First-principles data

- diffusion of the pair of substitutional Al and a vacancy on Ta sites along the (10-11) twin boundary in WC-type TaN: DFT-r2SCAN (remark: not checked against measurements; not relaxed in its magnetic state) segregation energy from the same defect in bulk TaN (negative if bound) -1.81 eV